DFT results

Compound & Space group & Method & Remark & Highest Γ-point phonon frequency [cm-1] \\
\hline
tetragonal NiCuAl$_2$ & P4/mmm & BEEF-vdW & without LO-TO splitting & 334 \\
rhombohedral RbCl$_3$ & R-3m & DFT (r2SCAN) & without LO-TO splitting & 270 \\